First-principles data

Calculations on NbGe2O6 [P-31m] with TASK (remark: doubtful: a missing or small moment may come from starting with too little spin, or none) yield a density of states within about 0.2 eV of the Fermi level of 0.410 states/eV per atom.